Calculated properties

We ran PET-OMat-S (machine-learned potential) on InGa3AlPAs4 [No. 8] and found that its B_0 is 60 GPa. We ran DFT-PBE on a sheet of GeSb2Se2Te2 [R3m] (2 layers) (remark: doubtful) and found that its E_vac − E_VBM is 5.57 eV. When the point defect Pt_Ni in CoNiCuAl3 [No. 5] (site fraction 1/4) is calculated with DFT-PBEsol, the cell parameter a is 4.116 Å, the unit-cell parameter b is 12.40 Å, the unit-cell parameter c is 2.860 Å, the average nearest-neighbor distance at the 8-coordinate dopant site is 2.573 Å and the relative variation of the volume per atom is 1.967 %. We ran r²SCAN+D3(BJ)-ATM on the point defect V_N (q = 0) (site 3 of 3) in Sc5GaN6 [No. 164] (calculated in a cell of 48 atoms) and found that its theoretical maximum gap around the Fermi energy is 0.331 eV and its theoretical HOMO-LUMO gap is 0.000 eV.